DFT results

ordered Hf3In0.5Al0.5 (space group P4/mmm, tetragonal) by DFT-r2SCAN -> CIELAB lightness 82, CIE a* 0.00, CIELAB b* 5, chroma (C*_ab) 5
Sc2CoCu (space group P4/mmm, tetragonal) by DFT-r2SCAN -> CIELAB lightness 72, CIE a* 3, CIELAB b* 2, chroma (C*_ab) 3
La5RuSn3 (space group P63/mcm, hexagonal) by DFT-r2SCAN -> CIELAB lightness 76, CIE a* 0.00, CIELAB b* -1, chroma (C*_ab) 1
EuInN (space group P4/nmm) by DFT-r2SCAN -> CIELAB lightness 76, CIE a* 2, CIELAB b* 17, chroma (C*_ab) 17